formula & space group & system & functional & remark & result \\
\hline
trigonal Zn$_4$Hg$_2$S$_3$Se$_3$ & P3m1 & +1% strain applied along the [0001] axis & HSE06 hybrid DFT & - & cell parameter a 4.035 Å; unit-cell edge length c 20.08 Å; density 5.839 g/cm3; mean nearest-neighbour distance 2.422 Å; smallest first-neighbour distance of zinc 2.344 Å; longest Zn–X distance (X = first-shell neighbor) 2.481 Å \\
cubic MoV$_2$Ti & Fm$\bar{3}$m & - & PET-OMat-S (machine-learned potential) & - & bulk modulus K 163 GPa \\
LaRhGa5 & P4/mmm & - & MS1 & - & electronic DOS in a window of about ±0.2 eV centered on the Fermi energy 0.302 states/eV per atom \\
orthorhombic Al$_3$P$_2$Sb & Imm2 & - & DFT (PBEsol) & - & lowest Γ-point phonon frequency excluding acoustic modes (imaginary reported as negative) 82.69 cm⁻¹ \\
tetragonal CuNiAg$_2$ & P4/mmm & - & HSEsol & - & electronic DOS in a window of about ±0.2 eV centered on the Fermi energy 0.344 states/eV per atom; ⟨v$_F$⟩ 8.084 10⁵ m/s \\
rock-salt CaO & Fm-3m & -0.8% uniaxial strain along [110] & DFT-LDA & - & ΔE vs. the undeformed cell 0.547 meV/atom; applied uniaxial stress (σ > 0 for tension) -1.682 GPa \\
trigonal CuLaS$_2$ & P3m1 & +1.5% shear deformation between [0001] and [1$\bar{1}$00] & HISS & - & lowest Γ-point phonon frequency excluding acoustic modes (imaginary reported as negative) 28.44 cm⁻¹ \\
cubic CoIrMnGe & F$\bar{4}$3m & under 12 GPa pressure & r2SCAN meta-GGA & - & electronic DOS in a window of about ±0.2 eV centered on the Fermi energy 0.232 states/eV per atom; ⟨v$_F$⟩ 6.545 10⁵ m/s; spin polarisation in the vicinity of the Fermi level 92.30 %; largest local spin magnetic moment μ$_{spin}$ 3.472 μB \\
monoclinic HgCsBrCl$_2$ & P2$_1$/m & - & PBEsol+D3(BJ) & - & average electron effective mass 0.67 m0 \\
tetragonal ordered PbSe$_{0.5}$Te$_{0.5}$ & P4/nmm & (001) biaxial strain, ε = +2.4% & DFT-LDA & - & average in-plane stress (σ$_{xx}$ + σ$_{yy}$)/2 (tensile > 0) 3.136 GPa \\
GdNiAs & P63/mmc & - & HSE06 hybrid DFT & - & average volume per atom 18.5 Å³/atom \\
orthorhombic ordered Hf$_{0.5}$Ti$_{0.5}$Si & Amm2 & - & HSE06 hybrid DFT & - & electronic DOS in a window of about ±0.2 eV centered on the Fermi energy 0.239 states/eV per atom; ⟨v$_F$⟩ 4.600 10⁵ m/s \\
trigonal Mn$_2$CaP$_2$ & P$\bar{3}$m1 & +1.5% strain applied along the [0001] axis & HSE06 hybrid DFT & doubtful; without LO-TO splitting & maximum zone-center phonon frequency (no LO-TO splitting) 274 cm⁻¹ \\
monoclinic AlPd$_2$ & C2/m & - & HISS & - & average volume per atom 14.7 Å³/atom \\
orthorhombic Zn$_3$Ag$_3$Pd$_2$CoSc$_3$ & Imm2 & - & PET-OMat-S (machine-learned potential) & - & formation energy from the elements -0.38 eV per atom \\
ScPtNiCu & Pmmm & - & DFT (PBEsol) & - & computed VBM–CBM gap 0.00 eV \\